With r²SCAN, we obtain for an O vacancy near the interface of SiO2 on the polar faces of 4H-SiC (model 3) (0.6 Å into the amorphous SiO2 from interface 2, the C face, (000-1), of 4H-SiC against SiO2, at a site bonded to 1 C + 1 Si) (remark: one site in one model; one charge is only metastable; not converged with the cell's size; the same calculation in HSE06 missed its lab check) a trap energy E_T − E_V for the +1/0 transition, with E_V of 4H-SiC of -1.95 eV.